First-principles data

cubic NaSrAlH6 [#216] | LDA | hole mass (harmonic mean over directions) 0.558 m_e
monoclinic niobium mononitride [#8], fixed WN cell | r²SCAN | mean distance to the nearest neighbour 2.091 Å | mean distance from the Nb site to its 5 nearest neighbours 2.119 Å
monoclinic Mg2Cd2TeS3 [#6] | PBEsol (remark: doubtful: it relaxed to a cell whose proportions differ from the given one's by over 8%) | mean electronic relative permittivity 5.709 | long-wavelength refractive index (mean over directions) 2.389
orthorhombic IrSi2 [#58] | HSE06 | theoretical band gap 0.00 eV